Simulation summary

ZnS₂ [P4̄2₁m] / r2SCAN meta-GGA / magnetic moment 0.00 μB/atom
Pt₆Pb₄B [R3̄m] / DFT (PBE) / magnetic moment 0.00 μB/atom
La₂Rh₂In [P4/mbm] / r2SCAN meta-GGA / magnetic moment 0.00 μB/atom
NdNiAl [Pnma] / DFT (PBEsol) (remark: 4f moments left out) / magnetic moment 0.00 μB/atom [measured: NdNiAl (Fe2P type, P-62m): saturation moment per atom = 0.533 μB (printed per rare-earth atom)]
CsIr2As2 [I4/mmm] / r2SCAN meta-GGA / magnetic moment 0.00 μB/atom
CsCuTeS₃ [P2₁3] / r2SCAN+rVV10 / magnetic moment 0.00 μB/atom
CsTa2Se4 [P-6m2] / DFT (PBE) / magnetic moment 0.00 μB/atom
ordered Ba₀.₅Sr₀.₅Cu₄ [Cmcm] / DFT (PBE) / magnetic moment 0.00 μB/atom
CsAuGa₂Al₄ [P4/mmm] / r2SCAN+rVV10 / magnetic moment 0.00 μB/atom
Ra₃AuH₅ [P6₃/mmc] / r2SCAN meta-GGA / magnetic moment 0.00 μB/atom
NaBaSb [P-62m] / r2SCAN meta-GGA / magnetic moment 0.00 μB/atom
Pt₂Si [Fm3̄m] / DFT (PBE) / magnetic moment 0.00 μB/atom